First-principles data

GaAlNAs (P3m1), (11-20) surface, 3.6 Å film by GGA-PBEsol => calculated band-gap energy 2.2 eV
InGa₃PSb₃ (Cm, No. 8) by GGA-PBE => calculated band-gap energy 0.0 eV
C40 CrSi₂ by r²SCAN => calculated band-gap energy 0.6 eV; vs experimental value: band gap 0.3 eV (approximate value)
(100)-oriented θ-Al₂O₃ surface (C2/m, No. 12), t_film = 17.4 Å by DFT-LDA => calculated band-gap energy 4.2 eV; vs experimental value: bulk Al2O3 (θ, C2/m): band gap 7.4 eV
ilmenite-type LiNbO3 (R-3) by SCAN => calculated band-gap energy 4.2 eV; vs experimental value: LiNbO3 (R3c): band gap 4.0 eV (approximate value)
Hf₃ZrSe₈ (P2/m, No. 10) by optB88-vdW => calculated band-gap energy 0.3 eV
sinoite (Si₂N₂O) by GGA-PBEsol => calculated band-gap energy 5.2 eV
InAl₃O₆ (R3, No. 146) by HSE06@PBE => calculated band-gap energy 5.4 eV